Computed values

When a (0001) slab of AuCuBa₂Sb₂ (space group P6̄m2) (a half-occupied layer of Ba termination above CuSb) is calculated with r2SCAN+rVV10, the WF is 1.54 eV.
When Bi₄GeTe₇ (space group P3̄m1) is calculated with r2SCAN+rVV10, the nearest-neighbour Ge–Te distance is 3.00 Å and the nearest-neighbour Bi–Te distance is 3.05 Å.
We ran r2SCAN+rVV10 with HSE06 band edges on an In antisite on the Ba site (In_Ba) in In₂Ba₄Te₂Se₅ (space group P4/mbm) (Wyckoff position 4g (0.15, 0.66, 0), chemical potential limit giving the lowest defect formation energy) and found that its defect formation energy ΔH_D,q (q = +1, E_F = E_V) is -0.15 eV, its defect formation energy ΔH_D,q (q = 0, E_F = E_V) is 0.81 eV and its defect formation energy ΔH_D,q (q = -1, E_F = E_V) is 1.81 eV.
When N on O's site next to a vacancy of Zn in wurtzite ZnO (space group P63mc) is calculated with r2SCAN (remark: N_O–v_Zn(+3) can rearrange into a lower defect; N_O–v_Zn can rearrange into a lower defect), the metastable ε(3+/2+) − E_v is 0.38 eV.
When CeS3 (space group Cmcm) is calculated with r2SCAN+rVV10, the E_exfol is 15.7 meV/Å², the layer exfoliation energy (ΔE_exf) is 43 meV per atom, the E_exf (lower-energy stacking) is 17.7 meV/Å² and the single-layer ionisation potential is 6.42 eV.
We ran r2SCAN on a (100) slab of Ga₅CoDy (space group P4/mmm) (a half-occupied layer of Ga termination above DyCoGa₂) and found that its surface formation energy is 1.42 J/m².
We ran r2SCAN+rVV10 with HSE06 band edges on Br-site Te (Te_Br) in Hg₂As₃Br (space group C2/c) (defect formation energy minimized over growth conditions) and found that its defect formation energy ΔH_D,q (q = -1, E_F = E_V) is 1.50 eV.
When a (001) slab of K₂H₇P₃O₉ (space group P1̄) (KO₂ termination above K) is calculated with r2SCAN, the energy of filled surface states above the top of the valence band is 0.46 eV and the isotropic part of the surface stress tensor (positive for tension) is 0.3 N/m.
When a (1̄11) slab of AgBSe₂ (space group P1̄) (Ag termination above Se) is calculated with r2SCAN+rVV10, the surface formation energy is 0.25 J/m².
We ran r2SCAN+U on a (010) slab of WMnO₄ (space group P2/c) (2 O termination above Mn, from the bulk band edges) and found that its electron affinity is 3.38 eV.
When a (101̄1) slab of D019 PtCo₃ (2 Co termination above CoPt) is calculated with r2SCAN, the WF is 4.48 eV.
We ran HSE06 on N-site O complexed with H at an interstitial site (O_N–Hᵢ) in β-Si₃N₄ (remark: the host may rearrange around O_N–H_i(-4); some electrons of O_N–H_i(-4) may be the host's own; O_N–H_i(-4) may not be converged; the host may rearrange around O_N(-3); some electrons of O_N(-3) may be the host's own) and found that its pair binding energy (O_N (q = -3) + Hᵢ (q = -1) ⇌ (O_N–Hᵢ) (q = -4), positive means attraction) is -0.63 eV.
When a (112) slab of CuTiGe₂ (space group P4/nmm) (Ge termination above Ti₂Cu₂Ge₂) is calculated with r2SCAN, the WF is 4.64 eV.
We ran r2SCAN on the (0001) surface of Tm6ReO12 (space group R-3) (ending in 3 O over 3 O and 3 Tm, from the bulk band edges) (remark: 4f levels left out) and found that its electron affinity is 3.85 eV.
We ran r2SCAN on La-site Si complexed with an O interstitial (Si_La–Oᵢ) in hexagonal La₂O₃ and found that its pair binding energy (Si_La (q = +1) + Oᵢ (q = +1) ⇌ (Si_La–Oᵢ) (q = +2), positive means attraction) is 0.26 eV, its pair binding energy (Si_La (q = +1) + Oᵢ (q = 0) ⇌ (Si_La–Oᵢ) (q = +1), positive means attraction) is -0.17 eV and its pair binding energy (Si_La (q = +1) + Oᵢ (q = -2) ⇌ (Si_La–Oᵢ) (q = -1), positive means attraction) is 1.00 eV.
When a Li antisite on the Zn site (Li_Zn) in wurtz-kesterite SnZnLi₂Se₄ is calculated with r2SCAN with HSE06 band edges, the spectral width of the emission at T = 300 K (e⁻ capture, initial q = 0) is 0.34 eV.
When the (011) surface of La3Ni3Si7 (space group Amm2) (ending in half a plane of La over Si, Ni, Si, La, Si and Si) is calculated with r2SCAN, the WF is 3.35 eV.
We ran HSE06 on Ge-site Al (Al_Ge) in SrGeO₃ (space group P1̄) (2i Wyckoff site with reduced coordinates (0.24, 0.2, 0.86)) and found that its ε(1+/0) − E_v is 0.96 eV, its E_c − ε(1+/0) is 4.29 eV, its ε(0/1-) − E_v is 1.44 eV and its E_c − ε(0/1-) is 3.81 eV.
We ran r2SCAN with HSE06 band edges on interstitial Sm in RbSmO2 (space group R-3m) (remark: further charges may be stable; 4f levels left out) and found that its ε(3+/2+) − E_v is 3.93 eV, its E_c − ε(3+/2+) is 1.00 eV, its ε(2+/1+) − E_v is 4.25 eV and its E_c − ε(2+/1+) is 0.68 eV.
When Se on Sb's site in ZrRhSb (space group F-43m) is calculated with r2SCAN with HSE06 band edges (remark: further charges may be stable), the ε(1+/0) − E_v is 1.49 eV and the E_c − ε(1+/0) is 0.05 eV.
We ran r2SCAN+U on a random alloy of Ni0.75Cr0.25O (space group Fm-3m) (remark: The cell didn't keep the structure that is given, since it was strained by 4%, so its values are those of a distorted form) and found that its mixing energy per atom (ΔE_mix) is 44.5 meV per atom, its interaction parameter of mixing Ω_mix is 0.474 eV per shared site, its mass density is 6.35 g/cm3 and its unit-cell volume increase over the Vegard value is -2.7 %.
When a (101̄) slab of In₂BaAs₂ (space group P2/m) (a half-occupied layer of Ba termination above Ba, from the bulk band edges) is calculated with HSE06, the IP is 2.15 eV.
We ran r2SCAN with HSE06 band edges on a Pt antisite on the Sn site (Pt_Sn) in SnPtCa₂O₆ (space group P2₁/c) and found that its number of unpaired spins in charge state +1 is 1, its number of unpaired spins in charge state 0 is 0.00, its number of unpaired spins in charge state -1 is 1 and its number of unpaired spins in charge state -2 is 2.
We ran r2SCAN on a (120) slab of LiB₆C (space group Amm2) (LiB termination above 2 B) and found that its surface formation energy is 3.17 J/m².
When Al-site Ge complexed with O-site N (Ge_Al–N_O) in alpha-Al₂O₃ (space group R3̄c) is calculated with r2SCAN, the pair binding energy (Ge_Al (q = +1) + N_O (q = +1) ⇌ (Ge_Al–N_O) (q = +2), positive means attraction) is -0.29 eV, the pair binding energy (Ge_Al (q = +1) + N_O (q = 0) ⇌ (Ge_Al–N_O) (q = +1), positive means attraction) is 0.43 eV, the pair binding energy (Ge_Al (q = +1) + N_O (q = -1) ⇌ (Ge_Al–N_O) (q = 0), positive means attraction) is 1.40 eV and the pair binding energy (Ge_Al (q = -1) + N_O (q = -1) ⇌ (Ge_Al–N_O) (q = -2), positive means attraction) is -0.27 eV.
We ran r2SCAN on the (100) surface of Bi10Mo3O24 (space group C2) (ending in BiO over O, from the bulk band edges) and found that its electron affinity is 3.17 eV.
We ran PBE0 on Be on B's site next to interstitial H in BN (space group F-43m) and found that its pair binding energy (Be_B (q = -1) + Hᵢ (q = +1) ⇌ (Be_B–Hᵢ) (q = 0), positive means attraction) is 1.80 eV and its pair binding energy (Be_B (q = -1) + Hᵢ (q = -1) ⇌ (Be_B–Hᵢ) (q = -2), positive means attraction) is -0.30 eV.
When In migration by the interstitial mechanism in HfZrO4 (ordered ferroelectric, charge +1) is calculated with r2SCAN (remark: this method missed its lab check), the energy barrier to migration along [1 0 0] is 1.41 eV.
We ran DD-RSH-CAM on S-site N (N_S) in Ag₃SbSe₂S₂ (space group C2) (remark: further charges may be stable) and found that its ε(1+/1-) − E_v is 0.44 eV and its E_c − ε(1+/1-) is 0.82 eV.
We ran r2SCAN on a (010) slab of telluropalladinite (Pd₉Te₄) (2 Pd termination above Pd) and found that its WF is 4.72 eV.
When Hf-site Sn complexed with an O interstitial (Sn_Hf–Oᵢ) in monoclinic HfO₂ is calculated with HSE06, the ε(2+/1+) − E_v is 0.93 eV, the E_c − ε(2+/1+) is 4.76 eV, the ε(1+/0) − E_v is 1.02 eV, the E_c − ε(1+/0) is 4.66 eV, the ε(0/2-) − E_v is 2.44 eV and the E_c − ε(0/2-) is 3.25 eV.
When F on O's site in Ag2Mo2O7 (space group P-1) (site 2i at 0.17 0.05 0.67, in equilibrium with the phases into which the crystal would decompose) is calculated with r2SCAN with HSE06 band edges (remark: further charges may be stable), the defect formation energy ΔH_D,q (q = +1, E_F = E_V) is -1.15 eV, the defect formation energy ΔH_D,q (q = 0, E_F = E_V) is 0.95 eV and the defect formation energy ΔH_D,q (q = -1, E_F = E_V) is 4.09 eV.